Computed values

[LDA] Cu2SnSTe2 (space group Imm2, No. 44): near-Fermi-level density of states (DOS, window half-width ≈ 0.4 eV) = 0.285 states/eV per atom
[r2SCAN] Hf2TaNbMn4 (space group P4/mmm, No. 123), superlattice with 1/1 periodicity: near-Fermi-level density of states (DOS, window half-width ≈ 0.4 eV) = 0.720 states/eV per atom, degree of spin polarisation around E_F = -50.26 %, maximum atom-resolved spin moment = 0.632 μB
[TM] YRuPd (space group Imma, No. 74): near-Fermi-level density of states (DOS, window half-width ≈ 0.4 eV) = 0.697 states/eV per atom
[r2SCAN] SrPtSnSiGe (space group P4mm, No. 99), superlattice with 1/1 periodicity: near-Fermi-level density of states (DOS, window half-width ≈ 0.4 eV) = 0.283 states/eV per atom
[PBEsol] CaMgLa2Ga8 (space group P-4m2, No. 115), superlattice with 1/1 periodicity: near-Fermi-level density of states (DOS, window half-width ≈ 0.4 eV) = 0.569 states/eV per atom
[LDA (VWN)] Zr3Ta3Ir2 (space group R32, No. 155): near-Fermi-level density of states (DOS, window half-width ≈ 0.4 eV) = 0.832 states/eV per atom
[SOGGA] Mo4C3 (space group R-3m, No. 166): near-Fermi-level density of states (DOS, window half-width ≈ 0.4 eV) = 0.564 states/eV per atom
[AM05] Li2LaYCu4P4 (space group P-3m1), 2 + 2 superlattice: near-Fermi-level density of states (DOS, window half-width ≈ 0.4 eV) = 0.104 states/eV per atom
[r2SCAN] Ta5VPdAu (space group Pmm2, No. 25), superlattice with 3/3 periodicity: near-Fermi-level density of states (DOS, window half-width ≈ 0.4 eV) = 0.871 states/eV per atom, degree of spin polarisation around E_F = 15.83 %, maximum atom-resolved spin moment = 1.421 μB
[LDA] Zr3In (space group Pm-3n): near-Fermi-level density of states (DOS, window half-width ≈ 0.4 eV) = 1.169 states/eV per atom
[vdW-DF-C09] NbZnCd2 (space group P4/mmm, No. 123): near-Fermi-level density of states (DOS, window half-width ≈ 0.4 eV) = 0.441 states/eV per atom
[PBEsol] Cu3Sn (space group I4/mmm, No. 139): near-Fermi-level density of states (DOS, window half-width ≈ 0.4 eV) = 0.255 states/eV per atom
[r2SCAN] Zr2SnPt (space group C2/m, No. 12), superlattice with 2/2 periodicity: near-Fermi-level density of states (DOS, window half-width ≈ 0.4 eV) = 0.636 states/eV per atom
[PBEsol] zirconium digermanide (ZrGe2) (space group Fddd, No. 70): near-Fermi-level density of states (DOS, window half-width ≈ 0.4 eV) = 0.349 states/eV per atom
[rMS-RPBEl] Mo2SiP (space group P21/c), 2 + 2 superlattice (remark: doubtful: the average over energy may be far from the value at the Fermi level itself, and can even change the other way): near-Fermi-level density of states (DOS, window half-width ≈ 0.4 eV) = 0.512 states/eV per atom
[r2SCAN+SOC] Cu2PdAuSn2 (space group P4/nmm, No. 129), superlattice with 2/2 periodicity: near-Fermi-level density of states (DOS, window half-width ≈ 0.4 eV) = 0.325 states/eV per atom
[revTPSS] Cr6CoRh (space group Pm-3), 1 + 1 superlattice: near-Fermi-level density of states (DOS, window half-width ≈ 0.4 eV) = 1.232 states/eV per atom, degree of spin polarisation around E_F = 1.55 %, maximum atom-resolved spin moment = 0.978 μB
[N12-SX] Nb2Ir2SiGe (space group P-6m2, No. 187): near-Fermi-level density of states (DOS, window half-width ≈ 0.4 eV) = 0.189 states/eV per atom
[vdW-DF3-opt1] Ni2Al (space group I4/mcm, No. 140): near-Fermi-level density of states (DOS, window half-width ≈ 0.4 eV) = 0.733 states/eV per atom
[HSE06] Zr2PdAuGa2 (space group P-6m2, No. 187), superlattice with 1/1 periodicity: near-Fermi-level density of states (DOS, window half-width ≈ 0.4 eV) = 0.529 states/eV per atom, G_H = 59.14 GPa, Young's modulus E in the Hill approximation = 154.8 GPa, maximum zone-centre vibrational frequency of the computational cell = 248.7 1/cm, ν_H = 0.309, aggregate compressional wave velocity V_P = 4.663 km/s
[r2SCAN] MgRu2CoC (space group P4/mmm, No. 123): near-Fermi-level density of states (DOS, window half-width ≈ 0.4 eV) = 0.886 states/eV per atom
[SCAN] Mo2AsP (space group Pmm2, No. 25), superlattice with 1/1 periodicity: near-Fermi-level density of states (DOS, window half-width ≈ 0.4 eV) = 0.402 states/eV per atom
[PBEsol] YCoFeSiGe (space group P-4m2), 1 + 1 superlattice: near-Fermi-level density of states (DOS, window half-width ≈ 0.4 eV) = 0.674 states/eV per atom
[LDA] TiNb (space group P-3m1, No. 164), superlattice with 4/4 periodicity: near-Fermi-level density of states (DOS, window half-width ≈ 0.4 eV) = 1.436 states/eV per atom